Computed values

Calculations on PuIn₂KBr₆ [R3, #146] with HSE06 yield a calculated minimum direct band gap of 2.91 eV.
Calculations on C₁₂H₈Cl₄N₂ [C2/c, #15] with HSE06 yield a calculated minimum direct band gap of 3.79 eV and a calculated band gap with SOC of 3.70 eV.
With HSE06, we obtain for Bi₂CaF₈ [C2/m, #12] a calculated minimum direct band gap of 5.99 eV, a calculated band gap with SOC of 5.21 eV and a calculated min. direct gap (incl. SOC) of 5.24 eV.
Calculations on AuRbBr₄ [P2₁/c, #14] with r²SCAN+rVV10 yield a calculated minimum direct band gap of 1.74 eV and a calculated band gap with SOC of 1.60 eV.
With HSE06, we obtain for C₁₆H₁₂N₆O₂ [P2₁/c, #14] a calculated minimum direct band gap of 4.51 eV and a calculated band gap with SOC of 4.28 eV.
With GW (G₀W₀@r²SCAN), we obtain for CaSnF6 [R-3] a calculated minimum direct band gap of 10.91 eV, a quasiparticle residue at the top of the valence band of 0.81, a quasiparticle renormalization factor Z at the CBM of 0.88, a calculated band gap with SOC of 10.90 eV and a calculated min. direct gap (incl. SOC) of 10.90 eV.
Calculations on NbMnCl₆ [C2/c, #15] with r²SCAN+U+rVV10 yield a calculated minimum direct band gap of 0.48 eV.
Calculations on MgSnP₂O₈ [C2/m, #12] with HSE06 yield a calculated minimum direct band gap of 5.01 eV, a calculated band gap with SOC of 4.95 eV and a calculated min. direct gap (incl. SOC) of 5.02 eV.
Calculations on KFe(SeO4)2 [C2/m] with HSE06 yield a calculated minimum direct band gap of 3.86 eV.
With HSE06, we obtain for C4H6CoO6 [P21/c] a calculated minimum direct band gap of 4.79 eV.
Calculations on C₁₈H₁₄N₂O₃ [P1̄, #2] with HSE06 yield a calculated minimum direct band gap of 3.48 eV and a calculated band gap with SOC of 3.47 eV.
With r²SCAN, we obtain for Rb2SrP2O6 [C2/m] a calculated minimum direct band gap of 5.94 eV.
With HSE06, we obtain for C₁₁H₉CdN₇O₄ [P1̄, #2] a calculated minimum direct band gap of 4.16 eV and a calculated band gap with SOC of 4.14 eV.
Calculations on YbFr₂F₄ [I4/mmm, #139] with HSE06 yield a calculated minimum direct band gap of 0.65 eV.
With HSE06, we obtain for SrLaAgSe3 [P21/m] a calculated minimum direct band gap of 2.00 eV and a calculated band gap with SOC of 1.93 eV.
With HSE06, we obtain for GaSiAsTe [P3m1, #156] a calculated minimum direct band gap of 0.83 eV, a calculated band gap with SOC of 0.77 eV and a calculated min. direct gap (incl. SOC) of 0.77 eV.
Calculations on MnSeO₃ [P2₁/c, #14] with r²SCAN+U yield a calculated minimum direct band gap of 3.35 eV.
Calculations on CrCsH₂F₆ [C2/c, #15] with HSE06 yield a calculated minimum direct band gap of 5.32 eV.
Calculations on Ti₆Cr₂O₁₅ [P1̄, #2] with HSE06 yield a calculated minimum direct band gap of 2.85 eV.
Calculations on WCuLi₄O₆ [C2, #5] with HSE06 yield a calculated minimum direct band gap of 3.48 eV and a calculated band gap with SOC of 3.40 eV.
Calculations on V₄O₅F₇ [P1, #1] with HSE06 yield a calculated minimum direct band gap of 3.05 eV.
With HSE06, we obtain for VPuF₆ [P1̄, #2] a calculated minimum direct band gap of 2.74 eV.
Calculations on Al₂O₃ [Pnnm, #58] with HSE06 yield a calculated minimum direct band gap of 5.22 eV and a calculated band gap with SOC of 5.22 eV. In experiments on Al2O3 (phase not stated), the band gap is 8.8 eV (direct). In experiments on Al2O3 (α, R-3c), the band gap is 8.7 eV (single crystal).
Calculations on Ca4GeBr4 [C2/m] with HSE06 yield a calculated minimum direct band gap of 1.09 eV and a calculated band gap with SOC of 0.98 eV.